Compound & Space group & System & Method & Remark & Result & observed \\
\hline
H4SnNCl3 & R3 & at 3 GPa & mTASK & - & theoretical E_g^dir 2.064 eV & - \\
CoZn2Zr3 & P4/mmm & - & r²SCAN+rVV10 & not the ground state; doubtful & theoretical band-gap energy 0.00 eV & - \\
GaBi (gallium bismide) & Fm-3m & - & hybrid DFT (HSE06) & - & atomic volume 26.0 Å³/atom & - \\
Ag3Pt5 & Cmmm & - & PET-OMat-S (machine-learned potential) & - & bulk modulus 171 GPa & - \\
N & P42/mnm & - & rVV10 & - & lowest zone-center optical phonon frequency (negative if imaginary) 36.76 cm^-1 & - \\
Ca2CuS3 & Immm & - & SevenNet-l3i5 (machine-learned potential) & - & atomic volume 21.2 Å³/atom & - \\
NaSSbSe & R3m & - & DD-r²SCANH & - & theoretical band-gap energy 1.26 eV & - \\
BiCs2N2Sb & Cm & - & hybrid DFT (HSE06) & doubtful: it relaxed to a cell whose proportions differ from the given one's by over 8% & theoretical band-gap energy 0.00 eV & - \\
Ba3CaTe4 & P4/mmm & - & PET-OMAD-S+D3(BJ) (machine-learned potential) & - & Hill shear modulus 18.97 GPa; Hill Young's modulus E_H 48.56 GPa; C11 61.39 GPa; C12 41.38 GPa; C13 7.85 GPa; C33 94.41 GPa & - \\
Mg3BN3 & P63/mmc & -1.5% biaxial strain in the (0001) plane & rev-vdW-DF2 & - & E_strain 3.944 meV per atom; average in-plane stress (tensile positive) -3.425 GPa & - \\
NbSeSi & P4/nmm & - & HSE06+D3(BJ) & - & theoretical band-gap energy 0.00 eV & - \\
ZnSiN2 (zinc silicon nitride) & R3m & at 15 GPa & HSE06+D3(BJ) & - & theoretical band-gap energy 2.12 eV & - \\
OsAgO4 & I-4 & - & DFT (r2SCAN) & doubtful: it relaxed to a cell whose proportions differ from the given one's by over 8% & heat of formation -0.71 eV/atom & - \\
BBr3 (boron(III) bromide) & P6_3/m & - & HSE06+D3 & - & length of lattice vector a 6.669 angstrom; cell length c 7.234 angstrom; calculated density 2.986 g/cc; mean NN distance 1.894 angstrom; shortest bond length from B to its first coordination sphere 1.894 angstrom; longest B bond length in the first coordination shell 1.894 angstrom & a = 6.406, c = 6.864 Å (BCl3 type, 90 K), density = 3.41 g/cm³ (hexagonal, calculated from unit cell) \\
ε-bismuth sesquioxide & Pccn & - & DFT-PBEsol & without LO-TO splitting & top zone-centre optical mode 584 cm^-1 & - \\
zircon-type hafnium(IV) silicate & - & +1.5% uniaxial strain along [001] & DFT-PBEsol & - & E_strain 2.781 meV per atom; uniaxial stress (tension positive) 5.681 GPa & - \\
CrFeMn2Zr2 & C2/m & - & SOGGA & doubtful & near-Fermi-level density of states (DOS, window half-width ≈ 0.4 eV) 1.003 states/eV per atom; near-E_F spin polarization 3.85 %; maximum spin magnetic moment on a single atom 1.265 Bohr magnetons; Zr2CrMn3–Zr2CrFe3 mixing energy (R-3m endmembers as reference) -4.833 meV per atom & - \\
Au2Pd2SbSn & R3m & on the lattice of Au2In2SnSb & DFT (LDA) & - & near-Fermi-level density of states (DOS, window half-width ≈ 0.2 eV) 0.480 states/eV per atom & - \\
AlGa4Sb6Sc & P3m1 & - & DFT-PBEsol & - & heat of formation -0.14 eV/atom & - \\
cubic perovskite caesium calcium chloride & - & - & DFT (r2SCAN) & - & theoretical E_g^dir 6.383 eV & - \\
half-Heusler ScPdSb & F-43m & - & DFT (LDA) & - & atomic volume 20.1 Å³/atom & - \\
SSeZr & P-3m1 & - & HSE06+D3(BJ) & - & atomic volume 22.5 Å³/atom & - \\
HfO8Si2Sn & P2/m & - & DFT (LDA) & - & m_e* 0.59 m₀ & - \\
GaGePt & F-43m & - & DFT (LDA) & without LO-TO splitting & top zone-centre optical mode 172 cm^-1 & - \\